Simulation summary

When tetragonal Hg2GePbP4 (space group I-4) is calculated with MACE-MPA-0 (machine-learned potential), the bulk modulus is 54 GPa.
We ran PET-OMat-S (machine-learned potential) on tetragonal Ca4Zn3In (space group I4/mmm) and found that its bulk modulus is 32 GPa.
When monoclinic SnSi4Ge4C (space group Cm) is calculated with PBEsol, the bulk modulus is 84 GPa.
We ran rev-vdW-DF2 on WMoS2Te2 (space group Pm) and found that its bulk modulus is 52 GPa.
When cubic In4SbP3 (space group P-43m) is calculated with r²SCAN, the bulk modulus is 61 GPa.
When tetragonal Nb2Au3 (space group I4/mmm) is calculated with r²SCAN, the bulk modulus is 179 GPa.
We ran PET-MAD-S 1.6 (machine-learned potential) on monoclinic MgPb2Sn3Te6 (space group C2/m) and found that its bulk modulus is 37 GPa.
We ran r²SCAN on IrPdGe2 (space group Pmn21) and found that its bulk modulus is 169 GPa.
We ran r2SCAN+rVV10 on tetragonal Cu2CrS4 (space group P-42m) and found that its bulk modulus is 33 GPa.
When MnAg3Pt5 (space group Imm2) is calculated with PET-OMat-S (machine-learned potential), the bulk modulus is 154 GPa.
We ran PBEsol on hexagonal Ti3FeAl3Si2 (space group P-62m) and found that its bulk modulus is 139 GPa.
When orthorhombic NbW2Mo3 (space group Cmmm) is calculated with PET-MAD-S 1.6 (machine-learned potential), the bulk modulus is 189 GPa.
We ran PET-MAD-S 1.6 (machine-learned potential) on orthorhombic GaBP2 (space group Cmmm) and found that its bulk modulus is 107 GPa.
When rhombohedral NbCoNi3Ag (space group R3m) is calculated with LDA, the bulk modulus is 247 GPa.
We ran PET-OMat-S (machine-learned potential) on tetragonal Nb8Ru (space group I4/mmm) and found that its bulk modulus is 187 GPa.
We ran PBEsol on VFe2Pt3 (space group P4/mmm) and found that its bulk modulus is 241 GPa.
We ran PBEsol on tetragonal Sr2Rh3AgSb4 (space group P-4m2) and found that its bulk modulus is 96 GPa.
When Ti3MoNi2 (space group P4/mmm) is calculated with EAM (force field) (remark: doubtful: it relaxed to a cell whose proportions differ from the given one's by over 8%), the bulk modulus is 136 GPa.
We ran PBEsol on orthorhombic Y9Zn2Ga (space group Cmmm) and found that its bulk modulus is 49 GPa.
When trigonal TiMo2SiC4 (space group P3m1) is calculated with PET-OMAD-S (machine-learned potential) (remark: doubtful: it relaxed to a cell whose proportions differ from the given one's by over 8%), the bulk modulus is 207 GPa.
When monoclinic Al2InGaTeSeS2 (space group Pm) is calculated with r²SCAN, the bulk modulus is 34 GPa.
When rhombohedral Sc2C3N6 (space group R32) is calculated with PBEsol, the bulk modulus is 96 GPa.
We ran r²SCAN on monoclinic BaSrGe4Sb4 (space group P2/m) and found that its bulk modulus is 39 GPa.
When orthorhombic Fe3Co3Pt2 (space group Fmmm) is calculated with r²SCAN (remark: doubtful: it relaxed to a cell whose proportions differ from the given one's by over 8%), the bulk modulus is 194 GPa.